Relaxed structures from a DFT study of interstitial Cl at the ⟨100⟩ edge dislocation in Mo (Im-3m)

They can include metastable forms and reference structures, such as a clean host or a free molecule. Learned potentials proposed many of the starting structures, and made any amorphous part.

The host after the guest has left (Mo588), relaxed in PBEsol with the first 384 atoms held:
588
Lattice="33.1361 0 0 0.0801 30.9729 2.2131 0 0 8.8525" pbc="T T T"
Mo 2.434 0.115 2.214
Mo 15.677 0.063 2.215
Mo 5.752 0.269 2.214
Mo 12.323 0.321 2.215
Mo 9.05 0.395 2.215
Mo 30.522 2.029 2.214
Mo 17.471 2.063 2.214
Mo 0.67 2.172 2.214
Mo 3.99 2.324 2.214
Mo 14.122 2.3 2.215
Mo 7.349 2.524 2.214
Mo 10.694 2.629 2.215
Mo 22.416 4.029 2.215
Mo 25.617 4.036 2.215
Mo 19.206 4.133 2.215
Mo 28.83 4.128 2.214
Mo 15.973 4.303 2.215
Mo 32.056 4.253 2.214
Mo 2.166 4.386 2.214
Mo 5.458 4.538 2.214
Mo 12.685 4.525 2.216
Mo 8.857 4.796 2.215
Mo 24.039 6.228 2.215
Mo 20.884 6.273 2.215
Mo 27.196 6.273 2.215
Mo 17.724 6.394 2.215
Mo 30.359 6.372 2.214
Mo 0.39 6.494 2.215
Mo 3.573 6.622 2.215
Mo 11.289 6.626 2.218
Mo 14.548 6.554 2.215
Mo 6.757 6.777 2.215
Mo 19.416 8.543 2.215
Mo 22.511 8.459 2.215
Mo 25.614 8.457 2.215
Mo 28.721 8.528 2.214
Mo 31.82 8.642 2.214
Mo 16.344 8.687 2.215
Mo 1.76 8.773 2.214
Mo 13.34 8.846 2.216
Mo 4.787 8.926 2.214
Mo 7.712 9.121 2.216
Mo 10.466 9.086 2.216
Mo 21.018 10.728 2.215
Mo 24.078 10.677 2.214
Mo 27.144 10.715 2.214
Mo 30.202 10.817 2.214
Mo 17.98 10.856 2.215
Mo 0.104 10.951 2.214
Mo 14.979 11.032 2.215
Mo 3.113 11.105 2.214
Mo 12.019 11.245 2.215
Mo 6.087 11.284 2.215
Mo 9.059 11.44 2.216
Mo 22.566 12.93 2.214
Mo 25.606 12.921 2.214
Mo 19.54 13.039 2.215
Mo 28.644 13.005 2.214
Mo 31.664 13.139 2.214
Mo 16.539 13.212 2.215
Mo 1.531 13.295 2.214
Mo 13.554 13.409 2.215
Mo 4.524 13.46 2.214
Mo 7.526 13.598 2.215
Mo 10.556 13.59 2.215
Mo 33.128 15.487 2.214
Mo 2.993 15.645 2.214
Mo 15.066 15.583 2.214
Mo 6.005 15.781 2.215
Mo 9.036 15.83 2.215
Mo 12.066 15.757 2.214
Mo 1.456 17.835 2.215
Mo 13.58 17.935 2.214
Mo 4.477 17.969 2.215
Mo 10.555 18.044 2.214
Mo 7.514 18.054 2.215
Mo 2.918 20.157 2.215
Mo 12.102 20.246 2.214
Mo 5.977 20.26 2.215
Mo 9.043 20.297 2.214
Mo 4.4 22.446 2.214
Mo 7.506 22.517 2.214
Mo 10.61 22.515 2.213
Mo 2.761 24.602 2.214
Mo 5.925 24.702 2.214
Mo 9.081 24.747 2.214
Mo 12.236 24.702 2.214
Mo 4.29 26.847 2.214
Mo 7.504 26.938 2.214
Mo 10.705 26.945 2.214
Mo 2.599 28.945 2.214
Mo 5.874 29.08 2.214
Mo 12.366 29.101 2.214
Mo 9.124 29.161 2.214
Mo 0.778 0.038 4.427
Mo 4.091 0.192 4.427
Mo 13.983 0.196 4.428
Mo 7.407 0.346 4.428
Mo 10.68 0.395 4.428
Mo 32.161 2.1 4.427
Mo 2.322 2.247 4.427
Mo 15.801 2.174 4.428
Mo 5.661 2.414 4.427
Mo 12.339 2.514 4.428
Mo 9 2.595 4.428
Mo 24.013 4.018 4.428
Mo 20.811 4.069 4.428
Mo 27.222 4.077 4.428
Mo 17.583 4.215 4.428
Mo 30.44 4.188 4.428
Mo 0.538 4.319 4.428
Mo 14.342 4.405 4.428
Mo 3.791 4.456 4.427
Mo 7.144 4.661 4.428
Mo 10.455 4.899 4.429
Mo 22.459 6.238 4.428
Mo 25.615 6.241 4.428
Mo 19.301 6.326 4.428
Mo 28.774 6.317 4.427
Mo 31.938 6.432 4.428
Mo 16.128 6.475 4.428
Mo 1.97 6.557 4.427
Mo 12.932 6.615 4.43
Mo 5.148 6.69 4.428
Mo 8.415 6.878 4.427
Mo 24.06 8.447 4.428
Mo 20.96 8.493 4.428
Mo 27.167 8.486 4.428
Mo 17.872 8.609 4.428
Mo 30.271 8.582 4.427
Mo 0.225 8.705 4.427
Mo 3.281 8.844 4.428
Mo 14.824 8.769 4.429
Mo 11.86 8.926 4.429
Mo 6.259 9.002 4.428
Mo 9.098 9.301 4.43
Mo 22.546 10.692 4.428
Mo 25.611 10.685 4.427
Mo 19.496 10.786 4.428
Mo 28.675 10.76 4.427
Mo 16.474 10.94 4.428
Mo 31.725 10.88 4.427
Mo 1.613 11.026 4.427
Mo 13.495 11.123 4.428
Mo 4.602 11.191 4.428
Mo 7.555 11.398 4.428
Mo 10.557 11.389 4.429
Mo 24.086 12.912 4.427
Mo 21.05 12.973 4.428
Mo 27.127 12.953 4.427
Mo 18.036 13.118 4.428
Mo 30.156 13.068 4.427
Mo 0.031 13.216 4.427
Mo 15.046 13.31 4.428
Mo 3.028 13.378 4.427
Mo 6.022 13.54 4.428
Mo 12.062 13.508 4.428
Mo 9.043 13.622 4.428
Mo 31.628 15.407 4.428
Mo 16.56 15.487 4.427
Mo 1.492 15.567 4.427
Mo 4.498 15.715 4.428
Mo 13.567 15.676 4.427
Mo 7.518 15.821 4.428
Mo 10.553 15.811 4.428
Mo 33.089 17.759 4.428
Mo 2.965 17.906 4.428
Mo 5.994 18.022 4.428
Mo 12.071 18.002 4.427
Mo 9.035 18.062 4.428
Mo 1.396 20.094 4.428
Mo 4.446 20.214 4.428
Mo 13.624 20.189 4.427
Mo 7.51 20.289 4.427
Mo 10.575 20.283 4.427
Mo 2.85 22.392 4.428
Mo 5.954 22.488 4.427
Mo 9.06 22.527 4.427
Mo 12.161 22.481 4.427
Mo 4.346 24.657 4.427
Mo 7.506 24.734 4.427
Mo 10.661 24.736 4.427
Mo 2.68 26.786 4.427
Mo 5.898 26.898 4.427
Mo 12.31 26.905 4.427
Mo 9.107 26.956 4.427
Mo 0.96 28.874 4.427
Mo 4.24 29.016 4.427
Mo 14.005 29.014 4.428
Mo 7.503 29.132 4.427
Mo 10.745 29.151 4.428
Mo 32.342 30.936 4.427
Mo 2.434 0.115 6.641
Mo 15.677 0.063 6.641
Mo 5.753 0.269 6.64
Mo 12.323 0.321 6.641
Mo 9.05 0.395 6.641
Mo 30.522 2.029 6.641
Mo 17.471 2.063 6.641
Mo 0.67 2.172 6.641
Mo 3.99 2.324 6.64
Mo 14.122 2.3 6.641
Mo 7.349 2.524 6.641
Mo 10.694 2.629 6.641
Mo 22.416 4.029 6.641
Mo 25.617 4.036 6.641
Mo 19.206 4.133 6.641
Mo 28.83 4.128 6.641
Mo 15.973 4.303 6.641
Mo 32.056 4.253 6.641
Mo 2.166 4.386 6.641
Mo 5.458 4.538 6.64
Mo 12.685 4.525 6.642
Mo 8.857 4.797 6.641
Mo 24.039 6.228 6.641
Mo 20.884 6.273 6.641
Mo 27.196 6.273 6.641
Mo 17.724 6.394 6.641
Mo 30.359 6.372 6.64
Mo 0.39 6.494 6.641
Mo 3.573 6.622 6.641
Mo 11.289 6.626 6.643
Mo 14.548 6.554 6.642
Mo 6.757 6.777 6.641
Mo 19.416 8.543 6.641
Mo 22.511 8.459 6.641
Mo 25.614 8.457 6.641
Mo 28.721 8.528 6.641
Mo 31.82 8.642 6.64
Mo 16.344 8.687 6.642
Mo 1.76 8.773 6.64
Mo 13.34 8.846 6.643
Mo 4.787 8.926 6.641
Mo 7.712 9.121 6.642
Mo 10.466 9.086 6.643
Mo 21.018 10.728 6.641
Mo 24.078 10.677 6.641
Mo 27.144 10.715 6.64
Mo 30.202 10.817 6.64
Mo 17.98 10.856 6.641
Mo 0.104 10.951 6.64
Mo 14.979 11.032 6.641
Mo 3.113 11.105 6.64
Mo 12.019 11.245 6.641
Mo 6.087 11.284 6.641
Mo 9.059 11.44 6.642
Mo 22.566 12.93 6.641
Mo 25.606 12.921 6.64
Mo 19.54 13.039 6.641
Mo 28.644 13.005 6.64
Mo 31.664 13.139 6.64
Mo 16.539 13.212 6.641
Mo 1.531 13.295 6.64
Mo 13.554 13.409 6.641
Mo 4.524 13.46 6.64
Mo 7.526 13.598 6.641
Mo 10.556 13.59 6.641
Mo 33.128 15.487 6.64
Mo 2.993 15.645 6.641
Mo 15.066 15.583 6.64
Mo 6.005 15.781 6.641
Mo 9.036 15.83 6.641
Mo 12.066 15.757 6.641
Mo 1.456 17.835 6.641
Mo 13.58 17.935 6.64
Mo 4.477 17.969 6.641
Mo 10.555 18.044 6.64
Mo 7.514 18.054 6.641
Mo 2.918 20.157 6.641
Mo 12.102 20.246 6.64
Mo 5.977 20.26 6.641
Mo 9.043 20.297 6.64
Mo 4.4 22.446 6.641
Mo 7.506 22.517 6.64
Mo 10.61 22.515 6.64
Mo 2.761 24.602 6.641
Mo 5.925 24.702 6.64
Mo 9.081 24.747 6.64
Mo 12.236 24.702 6.64
Mo 4.29 26.847 6.64
Mo 7.504 26.938 6.64
Mo 10.705 26.945 6.64
Mo 2.599 28.945 6.64
Mo 5.874 29.08 6.64
Mo 12.366 29.101 6.641
Mo 9.124 29.161 6.64
Mo 0.778 0.038 8.854
Mo 4.091 0.192 8.854
Mo 13.983 0.196 8.854
Mo 7.407 0.346 8.854
Mo 10.68 0.395 8.855
Mo 32.161 2.1 8.854
Mo 2.322 2.247 8.854
Mo 15.801 2.174 8.855
Mo 5.661 2.414 8.854
Mo 12.339 2.514 8.855
Mo 9 2.595 8.855
Mo 24.013 4.018 8.855
Mo 20.811 4.069 8.854
Mo 27.222 4.077 8.854
Mo 17.583 4.215 8.854
Mo 30.44 4.188 8.854
Mo 0.538 4.319 8.854
Mo 14.341 4.405 8.855
Mo 3.791 4.456 8.854
Mo 7.144 4.661 8.855
Mo 10.456 4.897 8.856
Mo 22.459 6.238 8.855
Mo 25.615 6.241 8.855
Mo 19.301 6.326 8.855
Mo 28.774 6.317 8.854
Mo 31.938 6.432 8.855
Mo 16.128 6.475 8.855
Mo 1.97 6.557 8.854
Mo 12.932 6.615 8.857
Mo 5.148 6.69 8.855
Mo 8.415 6.878 8.854
Mo 24.06 8.447 8.855
Mo 20.96 8.493 8.855
Mo 27.167 8.486 8.854
Mo 17.872 8.609 8.855
Mo 30.271 8.582 8.854
Mo 0.225 8.705 8.854
Mo 3.281 8.844 8.854
Mo 14.824 8.769 8.856
Mo 11.86 8.926 8.856
Mo 6.259 9.002 8.855
Mo 9.098 9.301 8.856
Mo 22.546 10.692 8.854
Mo 25.611 10.685 8.854
Mo 19.496 10.786 8.855
Mo 28.675 10.76 8.854
Mo 16.474 10.94 8.855
Mo 31.725 10.88 8.854
Mo 1.613 11.026 8.854
Mo 13.495 11.123 8.855
Mo 4.602 11.192 8.854
Mo 7.555 11.398 8.854
Mo 10.557 11.389 8.855
Mo 24.086 12.912 8.854
Mo 21.05 12.973 8.854
Mo 27.127 12.953 8.854
Mo 18.036 13.118 8.855
Mo 30.156 13.068 8.854
Mo 0.031 13.216 8.854
Mo 15.046 13.31 8.855
Mo 3.028 13.378 8.854
Mo 6.022 13.54 8.855
Mo 12.062 13.508 8.855
Mo 9.043 13.622 8.855
Mo 31.628 15.407 8.854
Mo 16.56 15.487 8.854
Mo 1.492 15.567 8.854
Mo 4.498 15.715 8.855
Mo 13.567 15.676 8.854
Mo 7.518 15.821 8.855
Mo 10.553 15.811 8.854
Mo 33.089 17.759 8.855
Mo 2.965 17.906 8.854
Mo 5.994 18.022 8.855
Mo 12.071 18.002 8.854
Mo 9.035 18.062 8.854
Mo 1.396 20.094 8.855
Mo 4.446 20.214 8.854
Mo 13.624 20.189 8.854
Mo 7.51 20.289 8.854
Mo 10.575 20.283 8.854
Mo 2.85 22.392 8.854
Mo 5.954 22.488 8.854
Mo 9.06 22.527 8.854
Mo 12.161 22.481 8.854
Mo 4.346 24.657 8.854
Mo 7.506 24.734 8.854
Mo 10.661 24.736 8.853
Mo 2.68 26.786 8.854
Mo 5.898 26.898 8.854
Mo 12.31 26.905 8.854
Mo 9.107 26.956 8.854
Mo 0.96 28.874 8.854
Mo 4.24 29.016 8.854
Mo 14.005 29.014 8.854
Mo 7.503 29.132 8.854
Mo 10.745 29.151 8.854
Mo 32.342 30.936 8.854
Mo 24.005 1.816 2.215
Mo 20.755 1.891 2.213
Mo 27.247 1.883 2.214
Mo 24.085 15.146 2.214
Mo 21.058 15.219 2.214
Mo 27.116 15.191 2.214
Mo 30.128 15.328 2.214
Mo 18.056 15.39 2.214
Mo 22.568 17.389 2.213
Mo 25.596 17.369 2.214
Mo 28.602 17.508 2.214
Mo 19.57 17.564 2.214
Mo 31.593 17.676 2.215
Mo 16.582 17.762 2.214
Mo 24.079 19.526 2.213
Mo 21.113 19.721 2.213
Mo 27.054 19.669 2.214
Mo 18.148 19.937 2.213
Mo 30.018 19.862 2.215
Mo 33.02 20.024 2.215
Mo 15.142 20.117 2.214
Mo 25.487 21.793 2.213
Mo 22.687 21.853 2.213
Mo 28.361 22.043 2.214
Mo 19.798 22.106 2.212
Mo 31.368 22.203 2.215
Mo 1.303 22.334 2.215
Mo 16.781 22.287 2.213
Mo 13.708 22.43 2.214
Mo 21.805 24.246 2.21
Mo 26.317 24.201 2.216
Mo 29.553 24.344 2.215
Mo 18.577 24.413 2.213
Mo 32.731 24.482 2.215
Mo 15.4 24.579 2.213
Mo 24.071 26.082 2.215
Mo 20.487 26.436 2.214
Mo 27.625 26.388 2.215
Mo 30.942 26.585 2.214
Mo 1.06 26.723 2.214
Mo 17.172 26.668 2.214
Mo 13.922 26.841 2.214
Mo 22.411 28.405 2.214
Mo 25.719 28.389 2.215
Mo 29.097 28.626 2.215
Mo 19.015 28.681 2.214
Mo 32.44 28.8 2.214
Mo 15.656 28.909 2.215
Mo 24.074 30.579 2.214
Mo 20.789 30.694 2.214
Mo 27.351 30.673 2.214
Mo 17.439 30.915 2.214
Mo 30.672 30.852 2.214
Mo 22.382 1.833 4.428
Mo 25.623 1.831 4.428
Mo 19.112 1.975 4.427
Mo 28.879 1.953 4.428
Mo 22.568 15.167 4.428
Mo 25.603 15.154 4.428
Mo 19.555 15.3 4.428
Mo 28.624 15.256 4.428
Mo 24.082 17.359 4.43
Mo 27.102 17.431 4.425
Mo 21.066 17.469 4.424
Mo 30.096 17.593 4.428
Mo 18.077 17.663 4.427
Mo 15.086 17.856 4.427
Mo 22.585 19.603 4.429
Mo 25.577 19.576 4.432
Mo 19.635 19.843 4.428
Mo 28.53 19.78 4.429
Mo 31.514 19.947 4.428
Mo 16.65 20.033 4.427
Mo 24.085 21.72 4.391
Mo 21.286 22.024 4.428
Mo 26.877 21.972 4.433
Mo 29.849 22.121 4.428
Mo 18.303 22.195 4.425
Mo 32.898 22.271 4.428
Mo 15.249 22.365 4.426
Mo 20.168 24.322 4.416
Mo 27.963 24.27 4.415
Mo 31.135 24.417 4.428
Mo 1.177 24.545 4.426
Mo 16.996 24.5 4.427
Mo 13.822 24.648 4.426
Mo 25.87 26.239 4.427
Mo 22.259 26.263 4.423
Mo 29.302 26.504 4.425
Mo 18.815 26.567 4.424
Mo 32.572 26.657 4.427
Mo 15.542 26.759 4.427
Mo 24.067 28.351 4.429
Mo 20.717 28.542 4.421
Mo 27.41 28.509 4.421
Mo 30.779 28.723 4.424
Mo 17.326 28.801 4.424
Mo 22.439 30.614 4.419
Mo 25.709 30.605 4.42
Mo 19.121 30.803 4.427
Mo 29.012 30.766 4.427
Mo 24.068 24.179 5.056
Mo 24.005 1.816 6.641
Mo 20.755 1.891 6.641
Mo 27.248 1.883 6.642
Mo 24.085 15.146 6.64
Mo 21.058 15.222 6.64
Mo 27.116 15.194 6.64
Mo 30.128 15.328 6.641
Mo 18.056 15.39 6.641
Mo 22.57 17.396 6.639
Mo 25.595 17.377 6.64
Mo 28.599 17.512 6.641
Mo 19.572 17.566 6.639
Mo 31.591 17.677 6.641
Mo 16.584 17.763 6.64
Mo 24.08 19.566 6.639
Mo 21.113 19.727 6.64
Mo 27.05 19.683 6.64
Mo 18.146 19.94 6.64
Mo 30.019 19.865 6.641
Mo 33.021 20.023 6.642
Mo 15.14 20.117 6.64
Mo 22.714 21.915 6.638
Mo 25.442 21.885 6.64
Mo 19.803 22.114 6.638
Mo 28.351 22.054 6.64
Mo 31.366 22.2 6.641
Mo 1.303 22.334 6.641
Mo 16.782 22.284 6.64
Mo 13.708 22.431 6.64
Mo 26.385 24.225 6.642
Mo 21.743 24.26 6.637
Mo 29.574 24.346 6.641
Mo 18.558 24.415 6.639
Mo 32.736 24.484 6.64
Mo 15.396 24.58 6.64
Mo 24.06 26.229 6.64
Mo 27.665 26.425 6.64
Mo 20.455 26.467 6.64
Mo 30.946 26.589 6.641
Mo 1.06 26.722 6.641
Mo 17.168 26.672 6.641
Mo 13.921 26.84 6.64
Mo 25.772 28.444 6.641
Mo 22.359 28.46 6.64
Mo 29.119 28.637 6.641
Mo 18.996 28.69 6.64
Mo 32.442 28.802 6.641
Mo 15.654 28.909 6.641
Mo 24.074 30.583 6.641
Mo 20.783 30.696 6.64
Mo 27.356 30.675 6.641
Mo 17.436 30.916 6.641
Mo 30.674 30.854 6.64
Mo 24.066 24.179 8.218
Mo 22.585 19.603 8.85
Mo 25.577 19.575 8.849
Mo 21.286 22.023 8.849
Mo 26.877 21.972 8.848
Mo 22.382 1.836 8.854
Mo 25.623 1.835 8.854
Mo 19.111 1.974 8.853
Mo 28.879 1.952 8.854
Mo 22.568 15.167 8.852
Mo 25.603 15.154 8.852
Mo 19.555 15.3 8.853
Mo 28.623 15.256 8.852
Mo 24.082 17.359 8.85
Mo 27.103 17.431 8.855
Mo 21.065 17.469 8.855
Mo 30.096 17.592 8.853
Mo 18.077 17.663 8.853
Mo 15.086 17.856 8.853
Mo 19.636 19.842 8.851
Mo 28.53 19.78 8.852
Mo 31.514 19.947 8.854
Mo 16.649 20.033 8.853
Mo 24.085 21.72 8.889
Mo 29.849 22.122 8.854
Mo 18.303 22.195 8.852
Mo 32.898 22.271 8.854
Mo 15.25 22.365 8.853
Mo 20.169 24.322 8.862
Mo 27.963 24.271 8.866
Mo 31.135 24.417 8.853
Mo 1.176 24.544 8.855
Mo 16.996 24.5 8.852
Mo 13.821 24.648 8.854
Mo 25.867 26.238 8.856
Mo 22.257 26.263 8.854
Mo 29.302 26.504 8.857
Mo 18.815 26.567 8.855
Mo 32.572 26.656 8.854
Mo 15.542 26.759 8.853
Mo 24.066 28.351 8.852
Mo 20.716 28.542 8.86
Mo 27.409 28.508 8.86
Mo 30.779 28.723 8.857
Mo 17.326 28.801 8.857
Mo 22.439 30.614 8.861
Mo 25.708 30.605 8.862
Mo 19.121 30.803 8.854
Mo 29.012 30.766 8.855

The defect in the perfect supercell (ClMo252), relaxed in PBEsol with the first 48 atoms held:
253
Lattice="21.9088 0 0 10.9544 19.9182 0 0 0 8.8525" pbc="T T T"
Mo 10.954 2.213 0
Mo 10.954 6.639 0
Mo 9.39 8.853 0
Mo 12.519 8.853 0
Mo 7.825 11.066 0
Mo 10.954 11.066 0
Mo 14.084 11.066 0
Mo 15.649 13.279 0
Mo 28.169 13.279 0
Mo 20.344 15.492 0
Mo 23.474 15.492 0
Mo 21.909 17.705 0
Mo 10.954 0 2.213
Mo 10.954 4.426 2.213
Mo 10.954 8.853 2.213
Mo 9.39 11.066 2.213
Mo 12.519 11.066 2.213
Mo 17.214 13.279 2.213
Mo 26.604 13.279 2.213
Mo 18.779 15.492 2.213
Mo 21.909 15.492 2.213
Mo 25.039 15.492 2.213
Mo 20.344 17.705 2.213
Mo 23.474 17.705 2.213
Mo 10.954 2.213 4.426
Mo 10.954 6.639 4.426
Mo 9.39 8.853 4.426
Mo 12.519 8.853 4.426
Mo 7.825 11.066 4.426
Mo 10.954 11.066 4.426
Mo 14.084 11.066 4.426
Mo 15.649 13.279 4.426
Mo 28.169 13.279 4.426
Mo 20.344 15.492 4.426
Mo 23.474 15.492 4.426
Mo 21.909 17.705 4.426
Mo 10.954 0 6.639
Mo 10.954 4.426 6.639
Mo 10.954 8.853 6.639
Mo 9.39 11.066 6.639
Mo 12.519 11.066 6.639
Mo 17.214 13.279 6.639
Mo 26.604 13.279 6.639
Mo 18.779 15.492 6.639
Mo 21.909 15.492 6.639
Mo 25.039 15.492 6.639
Mo 20.344 17.705 6.639
Mo 23.474 17.705 6.639
Mo 1.639 2.174 0.024
Mo 7.828 2.213 0
Mo 20.269 2.169 0.022
Mo 6.264 4.427 0.003
Mo 9.391 4.425 -0.001
Mo 12.516 4.427 0
Mo 15.644 4.428 0.003
Mo 3.156 4.465 0.035
Mo 18.751 4.46 0.032
Mo 7.833 6.642 0.003
Mo 14.078 6.641 0.002
Mo 4.716 6.658 0.007
Mo 17.194 6.656 0.005
Mo 20.285 6.741 0.025
Mo 23.532 6.74 0.03
Mo 6.268 8.859 0.006
Mo 15.641 8.859 0.005
Mo 18.76 8.887 0.016
Mo 21.908 8.896 0.033
Mo 25.058 8.889 0.016
Mo 17.211 11.077 0.007
Mo 20.341 11.088 0.012
Mo 23.478 11.087 0.012
Mo 26.607 11.076 0.009
Mo 18.778 13.285 0.004
Mo 21.909 13.289 0.007
Mo 25.04 13.286 0.004
Mo 21.909 4.829 0.398
Mo 14.077 -0.002 2.211
Mo 3.168 2.2 2.204
Mo 6.273 2.21 2.211
Mo 9.394 2.213 2.212
Mo 12.515 2.213 2.212
Mo 15.636 2.21 2.211
Mo 18.739 2.201 2.202
Mo 21.908 2.215 2.215
Mo 4.724 4.432 2.214
Mo 7.835 4.429 2.214
Mo 14.074 4.427 2.213
Mo 17.186 4.43 2.215
Mo 6.269 6.646 2.22
Mo 9.391 6.639 2.214
Mo 12.514 6.64 2.214
Mo 15.639 6.646 2.219
Mo 18.758 6.672 2.244
Mo 25.06 6.674 2.247
Mo 7.83 8.856 2.215
Mo 14.078 8.855 2.214
Mo 17.202 8.865 2.223
Mo 20.333 8.891 2.243
Mo 23.484 8.893 2.244
Mo 26.616 8.867 2.225
Mo 6.264 11.069 2.217
Mo 15.646 11.068 2.218
Mo 18.774 11.082 2.224
Mo 21.909 11.088 2.232
Mo 25.045 11.084 2.226
Mo 7.823 13.272 2.208
Mo 10.954 13.269 2.205
Mo 14.086 13.272 2.207
Mo 20.343 13.288 2.219
Mo 23.474 13.288 2.218
Mo 9.387 15.473 2.199
Mo 12.522 15.472 2.2
Mo 15.652 15.484 2.21
Mo 28.165 15.484 2.209
Mo 10.955 17.669 2.167
Mo 14.094 17.686 2.193
Mo 17.221 17.699 2.206
Mo 26.596 17.699 2.205
Mo 29.725 17.685 2.192
Mo 12.527 19.896 2.172
Mo 15.664 19.908 2.202
Mo 18.785 19.916 2.212
Mo 28.153 19.907 2.199
Mo 31.29 19.894 2.17
Mo 20.278 4.451 2.295
Mo 23.543 4.454 2.296
Mo 21.911 6.748 2.337
Mo 1.629 2.189 4.346
Mo 20.274 2.186 4.344
Mo 10.953 19.811 4.302
Mo 9.394 -0.001 4.425
Mo 12.517 0 4.425
Mo 4.722 2.21 4.424
Mo 7.834 2.212 4.426
Mo 14.074 2.211 4.425
Mo 17.184 2.208 4.425
Mo 3.17 4.439 4.437
Mo 6.272 4.43 4.428
Mo 9.393 4.426 4.428
Mo 12.514 4.426 4.427
Mo 15.636 4.43 4.428
Mo 18.74 4.44 4.436
Mo 21.909 4.425 4.425
Mo 7.832 6.642 4.428
Mo 14.078 6.642 4.427
Mo 17.199 6.65 4.438
Mo 4.71 6.651 4.44
Mo 6.267 8.859 4.434
Mo 15.642 8.859 4.433
Mo 18.769 8.872 4.446
Mo 25.047 8.873 4.447
Mo 17.211 11.074 4.429
Mo 20.341 11.086 4.439
Mo 23.476 11.085 4.44
Mo 26.608 11.074 4.43
Mo 9.389 13.27 4.421
Mo 12.52 13.27 4.42
Mo 18.777 13.286 4.432
Mo 21.909 13.289 4.434
Mo 25.041 13.286 4.432
Mo 10.954 15.47 4.407
Mo 14.09 15.476 4.415
Mo 17.217 15.489 4.421
Mo 26.599 15.489 4.422
Mo 29.727 15.474 4.413
Mo 12.53 17.667 4.396
Mo 15.661 17.693 4.417
Mo 18.785 17.702 4.425
Mo 25.033 17.702 4.424
Mo 28.156 17.691 4.414
Mo 31.288 17.666 4.395
Mo 14.104 19.886 4.395
Mo 17.224 19.912 4.42
Mo 26.594 19.912 4.418
Mo 29.712 19.884 4.392
Mo 20.336 6.663 4.467
Mo 23.483 6.665 4.468
Mo 21.909 8.889 4.472
Mo 21.905 1.809 6.243
Mo 7.831 -0.001 6.638
Mo 3.157 2.18 6.608
Mo 6.264 2.212 6.636
Mo 9.392 2.212 6.639
Mo 12.517 2.214 6.64
Mo 15.644 2.212 6.636
Mo 18.752 2.175 6.604
Mo 4.705 4.43 6.649
Mo 7.828 4.427 6.641
Mo 14.08 4.427 6.639
Mo 17.205 4.428 6.646
Mo 20.27 4.467 6.614
Mo 23.552 4.473 6.616
Mo 6.27 6.646 6.646
Mo 9.393 6.64 6.64
Mo 12.514 6.639 6.64
Mo 15.639 6.645 6.644
Mo 18.753 6.668 6.65
Mo 7.831 8.855 6.64
Mo 14.078 8.854 6.64
Mo 17.201 8.87 6.647
Mo 26.616 8.871 6.65
Mo 6.262 11.068 6.643
Mo 15.646 11.068 6.642
Mo 18.774 11.079 6.648
Mo 25.043 11.08 6.648
Mo 7.824 13.272 6.635
Mo 10.955 13.269 6.632
Mo 14.086 13.273 6.635
Mo 20.343 13.289 6.644
Mo 23.474 13.288 6.644
Mo 9.386 15.471 6.627
Mo 12.523 15.47 6.627
Mo 15.652 15.481 6.632
Mo 28.165 15.482 6.63
Mo 10.956 17.662 6.606
Mo 14.103 17.672 6.623
Mo 17.222 17.699 6.634
Mo 26.595 17.699 6.633
Mo 29.713 17.669 6.622
Mo 12.578 19.817 6.614
Mo 31.239 19.816 6.609
Mo 15.669 19.902 6.634
Mo 25.03 19.916 6.636
Mo 28.146 19.9 6.631
Mo 21.908 6.692 6.683
Mo 25.065 6.669 6.652
Mo 20.335 8.884 6.654
Mo 23.482 8.883 6.655
Mo 21.909 11.086 6.658
Cl 21.911 3.321 7.744
Mo 4.703 2.212 8.846
Mo 17.204 2.211 8.843
Mo 9.389 13.27 8.847
Mo 12.52 13.269 8.847
Mo 10.954 15.472 8.834
Mo 14.089 15.479 8.844
Mo 17.217 15.49 8.849
Mo 26.602 15.49 8.849
Mo 29.73 15.478 8.843
Mo 12.529 17.674 8.838
Mo 15.662 17.688 8.844
Mo 28.157 17.687 8.842
Mo 31.29 17.675 8.836
Mo 10.955 19.867 8.809
Mo 14.11 19.89 8.842
Mo 17.224 19.913 8.848
Mo 26.593 19.912 8.846
Mo 29.707 19.89 8.84
Mo 9.394 0 8.851
Mo 12.516 -0.001 8.851
Mo 14.08 2.212 8.85
Mo 18.785 17.704 8.851
Mo 25.033 17.703 8.852
